HSE06+D3(BJ) gives near-interface V_O, amorphous Al<sub>2</sub>O<sub>3</sub> on 1L MoS<sub>2</sub> (1.5 Å into the amorphous Al2O3 from interface 1, at a site bonded to 3 Al) (remark: one site in one model; one charge is only metastable; includes a wider rearrangement of the stack; not converged with the cell's size; a charge may be bound only by the small cell; a lower structure may be missing; this method missed its lab check; includes rebonding) a vertical level for charge +1 → +2 above the VBM of monolayer MoS<sub>2</sub> of 1.24 eV, an energy gained by relaxing the defect in charge state +2 from the geometry of charge state +1 of 2.25 eV and a ΔQ = (Σ m<sub>i</sub> ΔR_i²)^½ between charge states +2 and +1 of 10.4 amu^½ Å.